At the PBEsol+D3 level, germanium dioxide (GeO2) (space group C2/c) shows an enthalpy of formation of -1.57 eV atom⁻¹. In the lab, GeO2 (amorphous) shows a formation enthalpy of -128.3 kcal/mol (298 K, glass).
At the PBEsol+D3 level, In6BAs7 (space group R3m) shows an enthalpy of formation of -0.04 eV atom⁻¹.
At the PBEsol level, HfTa3Si4 (space group Pm) shows an enthalpy of formation of -0.57 eV atom⁻¹.
At the PBE level, Ca2TiSnO6 (space group P4/mmm) shows an enthalpy of formation of -2.58 eV atom⁻¹.
According to SevenNet-0 (machine-learned potential), Ba3O2Se (space group P-3m1) has an enthalpy of formation of -2.31 eV atom⁻¹.
At the PBEsol level, Ti5Nb3 (space group Pm) (remark: doubtful: it includes the strain energy of another functional's geometry) shows an enthalpy of formation of 0.10 eV atom⁻¹.
According to PBE, Y2Ni3AsCl (space group R3m) has an enthalpy of formation of -0.58 eV atom⁻¹.
According to WC, a free-standing 2D crystal of BiSbCl6 has an enthalpy of formation of -1.01 eV atom⁻¹.